DFT-LDA run on (11-20) C2NbTa surface in #187, thickness t = 9.0 Å finished: vacuum work function = 4.20 eV